Computed values

r²SCAN+rVV10 run on amorphous SiO2 of ordinary density, built by bond switching, one CH4 molecule, at one cell's bottleneck, in a ring of 7 Si and 7 O atoms, centred 2.23 Å from the nearest atom of the undisturbed glass, closest contact H to O 1.95 Å (remark: the glass is a bond-switching model) finished: length of the activated jump = 3.8 angstrom, maximum host-atom displacement between the endpoints of the migration step = 0.4 angstrom, Em of that single hop from its higher-energy site (coarser settings) = 0.79 eV, migration energy Em for that individual jump from its deeper side, computed with coarser settings = 0.81 eV